First-principles data

Formula & Space group & Case & Theory & Calculated electronic band gap [eV] \\
\hline
(110)-oriented HfTa₃WC₅ surface & No. 107 & film thickness 6.7 Å & HSE12s & 0.00 \\